Simulation summary

We ran GGA-PBEsol on ZrTiC (space group C2/m, #12) and found that its density of states within about 0.2 eV of the Fermi energy is 0.609 states/eV per atom.
We ran r²SCAN on a substitutional Pb impurity at the Rh site in L12 TaRh3 (on 1 of 24 sublattice sites) and found that its substitution energy E_sub is 1.92 eV.